- gaseous Si(NMe2), name: (dimethylamido)silicon: binary-encounter-Bethe (BEB) theory on G0W0 levels//ωB97X-D3(BJ) (remark: not checked against measurements) electron energy at the ionization cross section maximum 64 eV